First-principles data

r²SCAN+rVV10 with HSE06 band edges predicts that a tetragonal NbRu(110) contact to hexagonal WSe2(0001) (remark: this method failed a lab check: a barrier's change between two metals on one substrate) has an electron barrier of 0.558 eV and a hole barrier of 0.858 eV. r²SCAN with HSE06 band edges gives the Au/CdSe(10-10) interface (remark: this method failed a lab check: a barrier's change between two contacts on one III–V crystal; this method failed a lab check: a barrier's change between two nitrides or other such compounds on Si or Ge) an electron barrier of 0.412 eV and a hole barrier of 1.00 eV. In the lab, Au on CdSe shows a Schottky barrier for electrons of 0.49 eV (300 K, n-type). r²SCAN+rVV10 with HSE06 band edges gives a cubic Fe(110) contact to B3 AlSb(110) (remark: this method failed a lab check: a barrier's change between two metals on one substrate) an electron barrier of 0.826 eV and a hole barrier of 0.728 eV. r²SCAN+rVV10 with HSE06 band edges predicts that a pyrite-type PdSb2(110) contact to triclinic Te3SeO8(001) (remark: this method failed a lab check: a barrier's change between two metals on one substrate) has an electron barrier of 1.15 eV and a hole barrier of 2.77 eV. r²SCAN+rVV10 with HSE06 band edges gives a fcc Cu(110) contact to chalcopyrite AgAlTe2(110) (remark: this method failed a lab check: a barrier's change between two metals on one substrate) an electron barrier of 0.942 eV and a hole barrier of 1.02 eV. r²SCAN+rVV10 with HSE06 band edges predicts that P6/mmm AlB2(10-11) on I-42m Cu2HgSiTe4(001), fit 2 (remark: this method failed a lab check: a barrier's change between two metals on one substrate) has an electron barrier of 0.132 eV and a hole barrier of 0.562 eV. r²SCAN+rVV10 with HSE06 band edges predicts that Fm-3m Al(111) on P42/nmc ZrO2(101), fit 2 (remark: this method failed a lab check: a barrier's change between two metals on one substrate) has an electron barrier of 1.29 eV and a hole barrier of 4.40 eV. When Al on ZrO2 is measured, the Schottky barrier for electrons is 2.7 eV (ALD film on (100) Si, internal photoemission). r²SCAN+rVV10 with HSE06 band edges predicts that monolayer antimonene on TaS2 (remark: this method failed a lab check: a barrier's change between two contacts, against spectra) has an electron barrier of 1.64 eV and a hole barrier of -0.175 eV. r²SCAN+rVV10 with HSE06 band edges predicts that a face-centered cubic Pt(111) contact to γ-Sr2GeSe4(010) (remark: this method failed a lab check: a barrier's change between two metals on one substrate) has an electron barrier of 0.847 eV and a hole barrier of 1.79 eV. r²SCAN+rVV10 with HSE06 band edges predicts that P63/mmc TaS2(0001) on Immm Sr2PdO3(101) (remark: this method failed a lab check: a barrier's change between two metals on one substrate) has an electron barrier of 1.12 eV and a hole barrier of 0.910 eV. r²SCAN+rVV10 with HSE06 band edges predicts that a hexagonal YB2(10-11) contact to hexagonal Na3As(0001) (remark: this method failed a lab check: a barrier's change between two metals on one substrate) has an electron barrier of -0.454 eV and a hole barrier of 1.17 eV. r²SCAN+rVV10 with HSE06 band edges predicts that a face-centered cubic Pt(100) contact to orthorhombic perovskite YScO3(001), coincidence cell 4 (remark: this method failed a lab check: a barrier's change between two metals on one substrate) has an electron barrier of 3.77 eV and a hole barrier of 2.54 eV. r²SCAN with HSE06 band edges gives the Au/InAlP2(110) interface (remark: this method failed a lab check: a barrier's change between two contacts on one III–V crystal; this method failed a lab check: a barrier's change between two nitrides or other such compounds on Si or Ge) an electron barrier of 1.38 eV and a hole barrier of 0.856 eV. r²SCAN+rVV10 with HSE06 band edges predicts that a tetragonal YSi2(001) contact to cubic GaSb(100) (remark: this method failed a lab check: a barrier's change between two metals on one substrate) has an electron barrier of 0.592 eV and a hole barrier of 0.0226 eV. r²SCAN+rVV10 with HSE06 band edges gives a monoclinic TaSb2(001) contact to hexagonal CdS(10-10) (remark: this method failed a lab check: a barrier's change between two metals on one substrate) an electron barrier of -0.0353 eV and a hole barrier of 2.23 eV. r²SCAN+rVV10 with HSE06 band edges gives a face-centered cubic Au(111) contact to wurtzite-stannite Cu2HgSiSe4(010) (remark: this method failed a lab check: a barrier's change between two metals on one substrate) an electron barrier of 0.171 eV and a hole barrier of 0.869 eV. r²SCAN+rVV10 with HSE06 band edges gives an orthorhombic NiGe(101) contact to rhombohedral Ba2NF(0001) (remark: this method failed a lab check: a barrier's change between two metals on one substrate) an electron barrier of 1.25 eV and a hole barrier of 0.589 eV. r²SCAN+rVV10 with HSE06 band edges predicts that P4/mmm TiAl(110) on Pm-3m LaAlO3(110) (remark: this method failed a lab check: a barrier's change between two metals on one substrate) has an electron barrier of 0.951 eV and a hole barrier of 3.92 eV. r²SCAN+rVV10 with HSE06 band edges predicts that Pm-3m LaSn3(111) on Fm-3m Mg2Ge(111) (remark: this method failed a lab check: a barrier's change between two metals on one substrate) has an electron barrier of 0.0873 eV and a hole barrier of 0.334 eV. r²SCAN+rVV10 with HSE06 band edges gives a cubic PrH2(110) contact to orthorhombic CaBr2(010), coincidence cell 2 (remark: this method failed a lab check: a barrier's change between two metals on one substrate; 4f levels left out) an electron barrier of 0.990 eV and a hole barrier of 4.90 eV. r²SCAN+rVV10 with HSE06 band edges predicts that Fm-3m VH2(111) on I-42d ZnSiAs2(110) (remark: this method failed a lab check: a barrier's change between two metals on one substrate) has an electron barrier of 1.02 eV and a hole barrier of 0.676 eV. r²SCAN+rVV10 with HSE06 band edges predicts that a face-centered cubic Au(111) contact to B3 AlSb(111)A, coincidence cell 2 (remark: this method failed a lab check: a barrier's change between two metals on one substrate) has an electron barrier of 0.949 eV and a hole barrier of 0.605 eV. Experiment gives Au on AlSb a Schottky barrier for electrons of 1.08 eV (n-type) and a Schottky barrier for holes of 0.54 eV. r²SCAN with HSE06 band edges gives the ErSb/InGaP2(110) interface (remark: this method failed a lab check: a barrier's change between two contacts on one III–V crystal; this method failed a lab check: a barrier's change between two nitrides or other such compounds on Si or Ge; 4f levels left out) an electron barrier of 0.804 eV and a hole barrier of 0.930 eV. r²SCAN+rVV10 with HSE06 band edges gives a hexagonal YSi2(10-11) contact to hexagonal AlN(11-20) (remark: this method failed a lab check: a barrier's change between two metals on one substrate) an electron barrier of 2.39 eV and a hole barrier of 3.26 eV. r²SCAN+rVV10 with HSE06 band edges gives an orthorhombic CuTe(001) contact to hexagonal CdSe(11-20) (remark: this method failed a lab check: a barrier's change between two metals on one substrate) an electron barrier of 0.342 eV and a hole barrier of 1.12 eV. r²SCAN+rVV10 with HSE06 band edges gives P63/mmc C(0001) on I4/mcm CsN3(100) (remark: this method failed a lab check: a barrier's change between two metals on one substrate) an electron barrier of 3.97 eV and a hole barrier of 1.44 eV. r²SCAN+rVV10 with HSE06 band edges gives a body-centered cubic Na(100) contact to tetragonal Sr3Ti2O7(001) (remark: this method failed a lab check: a barrier's change between two metals on one substrate) an electron barrier of 0.360 eV and a hole barrier of 3.09 eV. r²SCAN+rVV10 with HSE06 band edges gives a tetragonal TaMoN(001) contact to defect chalcopyrite ZnAl2Te4(100) (remark: this method failed a lab check: a barrier's change between two metals on one substrate) an electron barrier of 1.47 eV and a hole barrier of 0.729 eV. r²SCAN+rVV10 with HSE06 band edges predicts that Fm-3m Ag(110) on Fd-3m MgAl2O4(110) (remark: this method failed a lab check: a barrier's change between two metals on one substrate) has an electron barrier of 3.14 eV and a hole barrier of 4.13 eV. r²SCAN+rVV10 with HSE06 band edges predicts that a cubic YB6(110) contact to tetragonal AgGaS2(101) (remark: this method failed a lab check: a barrier's change between two metals on one substrate) has an electron barrier of 1.08 eV and a hole barrier of 1.19 eV. r²SCAN+rVV10 with HSE06 band edges predicts that a tetragonal TaMoN(001) contact to cubic KMgF3(100) (remark: this method failed a lab check: a barrier's change between two metals on one substrate) has an electron barrier of 2.76 eV and a hole barrier of 7.04 eV. r²SCAN+rVV10 with HSE06 band edges predicts that a cubic Ir(100) contact to tetragonal CaHCl(001) (remark: this method failed a lab check: a barrier's change between two metals on one substrate) has an electron barrier of 2.24 eV and a hole barrier of 2.68 eV.